Computed values

Q: What does r2SCAN+U give for TlCuPuBr5 (space group C2/c)?
A: The μ_0M_s is 0.21 T.

Task: estimate the r2SCAN+U result for YPu3O8 (space group R-3m).
Answer: μ_0M_s 0.83 T and spin polarisation P(E_F) 100 %

Q: What does r2SCAN+U give for CeU3O8 (space group Cmmm)?
A: The μ_0M_s is 0.43 T and the spin polarisation P(E_F) is 100 %.

Task: estimate the r²SCAN result for LiNp2VO8 (space group Cmmm).
Answer: μ_0M_s 0.32 T and spin polarisation P(E_F) 100 %

Q: What does r²SCAN give for C15 ZrCo2 (space group Fd-3m)?
A: The μ_0M_s is 0.56 T and the spin polarisation P(E_F) is 33 %.

Task: estimate the r2SCAN+rVV10 result for Cs5RuO4F2 (space group Amm2).
Answer: μ_0M_s 0.039 T

Task: estimate the r2SCAN+U result for Na2UCl6 (space group P4_2/mnm).
Answer: μ_0M_s 0.090 T

Q: What does r²SCAN give for RhPd4Pt4 (space group I4/mmm)?
A: The μ_0M_s is 0.40 T and the spin polarisation P(E_F) is -53 %.

Q: What does r2SCAN+U give for Rb7EuFe6O2(PO4)8 (space group P-1)?
A: The μ_0M_s is 0.22 T.

Q: What does r²SCAN give for EuCO3 (space group Pnma)?
A: The μ_0M_s is 1.27 T.

Q: What does r2SCAN+U give for Sr2LaCoMnO7 (space group Cm)?
A: The μ_0M_s is 0.39 T and the spin polarisation P(E_F) is 100 %.

Q: What does r²SCAN give for nickel(II) bis(hydrogencyanamide) (NiC2N4H2) (space group Pnnm)?
A: The μ_0M_s is 0.26 T.

Q: What does r²SCAN give for La3Mg7Zn4 (space group C2/m)?
A: The μ_0M_s is 0.020 T and the spin polarisation P(E_F) is -13 %.

Task: estimate the r2SCAN+U result for SrMnPuO6 (space group P-31c).
Answer: μ_0M_s 0.45 T

Q: What does r²SCAN give for HfTiMn2 (space group Fm-3m)?
A: The μ_0M_s is 0.64 T and the spin polarisation P(E_F) is -58 %.

Task: estimate the r²SCAN result for FrMn5Se8 (space group C2/m).
Answer: μ_0M_s 0.71 T and spin polarisation P(E_F) 100 %

Q: What does r²SCAN give for MnFe4Ga (space group P-1)?
A: The μ_0M_s is 2.15 T and the spin polarisation P(E_F) is -42 %.

Task: estimate the r²SCAN result for Hf2CoNi6 (space group C2/m).
Answer: μ_0M_s 0.24 T and spin polarisation P(E_F) -28 %

Q: What does r²SCAN give for Ba5Ca7 (space group Pmm2)?
A: The μ_0M_s is 0.002 T and the spin polarisation P(E_F) is 7 %.

Q: What does r²SCAN give for Pd14CuAl (space group Amm2)?
A: The μ_0M_s is 0.16 T and the spin polarisation P(E_F) is -56 %.

Task: estimate the r²SCAN result for Ca2Rh3As4 (space group Fmmm).
Answer: μ_0M_s 0.042 T and spin polarisation P(E_F) 39 %

Q: What does r2SCAN+rVV10 give for C14H14CuN4O8 (space group P-1)?
A: The μ_0M_s is 0.032 T.

Q: What does r²SCAN give for Nb2Mn21C6 (space group Fm-3m)?
A: The μ_0M_s is 0.48 T and the spin polarisation P(E_F) is 16 %.

Task: estimate the r2SCAN+U+rVV10 result for KTl2CrBr6 (space group R-3).
Answer: μ_0M_s 0.11 T